formula & case & theory & remark & ⁷¹Ga quadrupole coupling C_Q (eQV_zz/h) [MHz] & η_Q \\
\hline
amorphous InGaZnO4 of low density (4.75 g/cm³) & Ga atom (neighbours O at 1.85, 1.91 and 1.96 Å; H at 1.54 Å; nearest metal Zn at 3.19 Å; 1.54 Å from the defect) at interstitial H (charge -1; as H on metal; nearest metals Ga at 1.5 Å, Ga at 3.6 Å, Ga at 3.6 Å and Zn at 3.9 Å) & LAK on r2SCAN geometries & such values missed their lab check; a learned potential made the glass; usually not the lowest form at this charge & -31.8 & 0.35 \\